Within DFT (PBEsol), the band of the O-H stretch of weakly hydrogen-bonded OH bonded to Si (the lower in wavenumber of 2 such; 3 modes per cell) at the reacting site before the step O-H* + Hf(OiPr)4 → O-Hf(OiPr)3* + iPrOH on α-cristobalite SiO2(101) with 4.9 single silanols per nm² (1.6 nm² cell) (remark: such values missed their lab check in r2SCAN+rVV10) is found to have an intensity-weighted average harmonic wavenumber of 3490 cm⁻¹.